compound & symmetry & case & theory & remark & result \\
\hline
amorphous In-Zn oxide (In:Zn = 1:3) & - & O atom (bonded to 3 Zn; to 1 In and 3 Zn without the defect; 2.14 Å from the defect) at interstitial H (charge -1; as a hydroxyl; nearest metals In at 2.6 Å, Zn at 2.7 Å, In at 2.7 Å, Zn at 2.9 Å and Zn at 2.9 Å) & LAK on r2SCAN geometries & such values missed their lab check; a learned potential made the glass; it may ionize in a larger cell; metals trap two of the electrons, and in HSE06 such forms are almost never as stable as charge +1; includes a lasting rearrangement of the glass; the sign means little, as η is near 1 & ¹⁷O QCC (C_Q) -2.90 MHz \\
the reaction SiI3N(C(CH3)(NCH(CH3)2))(CH(CH3)2)* → iPr-amd* + SiI3* on Co/Si-terminated CoSi2(110) & - & iPr-amd: N,N'-diisopropylacetamidinate & r2SCAN+rVV10//rev-vdW-DF2 & the same calculation in rev-vdW-DF2 missed its lab check; a lower, chelated state may have been missed & activation energy from the adsorbed reactant 1.29 eV \\
ordered In0.25Al0.75As & P-43m, #215 & Cu dopant on an In site, atomically ordered alloy & DFT (r2SCAN) & this charge state isn't settled & closest copper–arsenic distance, charge state +1 2.42 angstrom; displacement of Cu from the lattice site in charge state +1 0.01 angstrom; closest copper–arsenic distance, charge state 0 2.38 angstrom; displacement of Cu from the lattice site in charge state 0 0.08 angstrom \\
AlF3 in the amorphous phase & - & ligand transfer F* + B(CH3)3 → CH3* + BF(CH3)2, which hands CH3 to a top Al atom (originally bonded to 5 F), 1.39 nm² supercell & rev-vdW-DF2//r2SCAN+rVV10 & not checked against measurements; one site of one small amorphous model & ΔE_ads before reaction (negative if bound) -0.49 eV; reaction energy from the separated reactants to the separated products 0.24 eV; reaction energy with products still adsorbed, relative to the separated reactants -0.09 eV; E_des of the gaseous product 0.33 eV \\
ordered Hf0.5Zr0.5O2 & Pc, #7 & interstitial N, total magnetization (μB): 0 for q = +5, 1 for q = +4, metastable minimum for q = +5 & DFT (r2SCAN) & one charge is never the lowest (negative U); an unsure charge correction; one charge would lose its carrier to a band; a lower structure may be missing; the host also self-traps holes; such barriers missed their lab check, and real ones can be far lower & Eb,p (classical, CC diagram, q = +4 before capture) 0.63 eV \\
pristine platinum (111) substrate & - & C atom (in C3NiO3; bonded to O and Ni) of the adsorbed product of the step Ni(CO)4 → Ni(CO)3* + CO*, θ = 0.94 nm⁻² & r2SCAN ΔSCF on r2SCAN+rVV10 geometries & its lab check passed, but had no case like this; the program warned about the relaxation's electronic state; the product may have lower forms & C 1s binding energy (referenced to the Fermi level, calibrated to one measured line) 286.07 eV \\
amorphous indium zinc oxide with an atomic In:Zn ratio of 1:2 & - & O atom (bonded to 1 In and 3 Zn; 3.42 Å from the defect) at interstitial H (charge -1; as a hydroxyl; nearest metals Zn at 2.2 Å, Zn at 2.4 Å, Zn at 2.5 Å, Zn at 2.5 Å and Zn at 2.6 Å) & DFT (r2SCAN) & such values missed their lab check; a learned potential made the glass; it may ionize in a larger cell; metals trap two of the electrons, and in HSE06 such forms are almost never as stable as charge +1; includes a lasting rearrangement of the glass & ¹⁷O QCC (C_Q) -2.37 MHz; asymmetry parameter η of the electric field gradient tensor 0.67 \\
Ni2Si & Pnma, #62 & Zr dopant on a Si site & PBEsol on r2SCAN geometries & not checked against measurements & dissolution energy of Zr with elemental bulk Zr and Si as reference states 1.40 eV \\
ZnSe (F-43m) with Li on 3.12% of the Zn sites (6.9×10²⁰ cm⁻³) & - & periodic array of neutral dopants, at the undoped r2SCAN lattice, no spin-orbit coupling & DFT (r2SCAN) & not checked against measurements & EF depth below EV (undoped host in the RBA, same hole density p) 0.143 eV; Fermi-level DOS of the undoped crystal in the rigid-band approximation (RBA) at the same hole density p 7.3e+21 per eV per cm³ \\
monoclinic P21/c Hf0.75Zr0.25O2 with 3.12% cation-site Ca doping and 1.56% of O sites vacant for charge compensation & - & zero stress, one Hf23Zr8CaO63 special quasirandom structure (SQS) & r2SCAN+rVV10 & - & mass per unit volume 8.815 g/cm³; effective polar phonon wavenumber 344 1/cm \\
2H-MoSe2 & P6_3/mmc, #194 & Er dopant on a Mo site & r2SCAN+rVV10 with HSE06 band edges & a charge may not be stable; this method missed its lab check & lowest stable defect charge state -3 e \\
gas-phase dissociation CoCp(CO)(NCMe)⁻ (in loosely held pieces) → CoCp(CO)⁻ + MeCN & - & NCMe: acetonitrile & ωB97M-V//ωB97X-D3(BJ) & not checked against measurements; the double hybrid and the other functionals disagree; the ion may have a lower form; spin-contaminated & dissociation energy at 0 K 0.49 eV \\